Simulation summary

NbS2 in R3m / HSE06+D3(BJ) / density of states within about 0.4 eV of the Fermi energy 0.458 states/eV per atom
Fr2ZnCdAs2 in P-6m2, superlattice with a 2 + 2 repeat / PBEsol / Hill shear modulus 16.53 GPa / E_VRH 41.83 GPa / C11 70.18 GPa / C12 31.45 GPa / C13 8.86 GPa / C33 43.78 GPa
Mg2RuIrZn2 in Amm2, superlattice with a 1 + 1 repeat / LDA / density of states within about 0.4 eV of the Fermi energy 0.594 states/eV per atom / spin polarization near the Fermi level -4.08 % / maximum site-projected spin moment 0.227 μB
Co2Al2SiGe in P4mm, superlattice with a 1 + 1 repeat / SOGGA11 (remark: doubtful) / formation energy from the elements -0.45 eV atom⁻¹